- Mo3Pt2N in P4132, (001) surface, 3.4 Å film: r2SCAN meta-GGA mean NN distance 2.213 Å, slab thickness d between the centres of the outermost atoms 2.538 Å, shortest interatomic contact 1.969 Å
- PuCoC2 in Amm2, (010) surface, 9.0 Å film: DFT (PBEsol) (remark: doubtful) E_vac − EF 3.97 eV
- Ni2Sr2As2N in C2/m, Ge atom occupying an As lattice site (GeAs), 1/8 substitution: r2SCAN meta-GGA electronic density of states near the Fermi level (within about 0.4 eV) 0.566 states/eV per atom
- ZnCd2Se3 in P31m, (10-10)-oriented surface, 18.8 Å thick layer: r2SCAN meta-GGA mean NN distance 2.515 Å, slab thickness d between the centres of the outermost atoms 17.44 Å, shortest interatomic contact 2.375 Å
- Al12Co in Im-3: r2SCAN meta-GGA V/N 15.7 Å³/atom
- NiPtAg3Fe5 in Pmm2: HSE06 hybrid DFT magnetic moment 1.69 μ_B/atom
- YCu3Ga2 in Cmmm, neutral Ga vacancy, 36-atom cell, from the pure elements: PET-MAD-S 1.6 (machine-learned potential) formation enthalpy 1.84 eV
- VRb2Cl3F in Immm, (100)-oriented surface, 6.3 Å thick layer: r2SCAN meta-GGA (remark: not the ground state) magnetic moment 0.43 μ_B/atom
- Cr2Ba3O8 in R-3m, Ca atom occupying a Ba lattice site (CaBa) (6-fold site), 1/6 substitution: HSE06 hybrid DFT total magnetic moment per cell 4 μB, largest local magnetic moment (spin contribution) 0.829 μB
- CoAlGe in P4/nmm, Si substituting for Ge, 1 in 8: DFT (PBEsol) substitution energy -0.39 eV
- ScTiSnN in P63mc, neutral Ti vacancy, 32-atom cell, from the pure elements: HSE06 hybrid DFT (remark: doubtful: it includes the strain energy of another functional's geometry) formation enthalpy 2.18 eV
- Ga2Ti6N in P4/mmm, neutral Ga vacancy defect (VGa), 36 atoms per supercell: v2-sregTM electronic density of states near the Fermi level (within about 0.4 eV) 1.006 states/eV per atom
- Y5P4Sb in R-3m: BEEF-vdW electronic density of states near the Fermi level (within about 0.2 eV) 0.157 states/eV per atom
- TaHfS2Se2 in C2/m, atomically thin sheet, 2 ML: DFT-LDA calculated electronic band gap 0.00 eV
- Cu4LuYO8 in I-4: MGGAC electronic density of states near the Fermi level (within about 0.4 eV) 0.221 states/eV per atom, spin polarization near EF 98.59 %, largest local magnetic moment (spin contribution) 0.369 μB
- Bi2S2Se in R-3m: HSE06+D3 lattice parameter along the a axis 4.054 Å, lattice constant c 28.85 Å, D_calc 6.806 g cm⁻³, mean NN distance 2.787 Å, mean interlayer distance 9.618 Å
- Li4SeO5 in C2/c, (001)-oriented surface, 7.8 Å thick layer: HSE06 hybrid DFT CBM depth below vacuum 1.71 eV
- CrLaS3 in Pnma: DFT (PBEsol) largest local magnetic moment (spin contribution) 2.724 μB
- ZnIr4Ca2Ge3 in P-4m2, neutral Ca vacancy defect (VCa), relative to the pure elements, supercell of 30 atoms: r2SCAN meta-GGA formation enthalpy 3.78 eV
- Sc2Ir3Zn in P-3m1, (10-10) surface, 11.5 Å film: PET-OMat-S (machine-learned potential) γ_surf 1.93 J m⁻²
- AlAu2Mn in P63/mmc, neutral Au-on-Al antisite defect (AuAl), 32 atoms per supercell: r2SCAN meta-GGA electronic density of states near the Fermi level (within about 0.4 eV) 0.270 states/eV per atom, spin polarization near EF -1.03 %, largest local magnetic moment (spin contribution) 4.421 μB
- AuZr3Hf3Sb2 in P31m, Bi atom occupying a Sb lattice site (BiSb), 1/6 substitution: DFT-LDA (remark: doubtful: it includes the strain energy of another functional's geometry) substitution energy 0.99 eV
- Co2Ir2Ru in R-3m, (0001)-oriented surface, 10.5 Å thick layer: PBEsol+DMFT highest long-lived on-site d-electron moment in the paramagnetic (PM) phase 0.699 μB, maximum short-time (τ = 0) d-shell moment 1.621 μB, ratio of the quasiparticle effective mass to the band mass 1.699
- wurtzite MgS in P63mc, (11-20)-oriented surface, 6.0 Å thick layer: r2SCAN meta-GGA γ_surf 0.67 J m⁻²